{"formula": "ZrTi3S4Se4", "sg": "Cm", "xc": "rVV10", "volume [Å³/atom]": 22.2}
{"formula": "lanthanum gold copper silicide La2AuCu4Si3", "sg": "C222", "case": "In(Si) (4-fold site), 1 of 9 replaced", "xc": "HSE06 hybrid DFT", "remark": "doubtful: it includes the strain energy of another functional's geometry", "ΔE_sub [eV]": -0.05}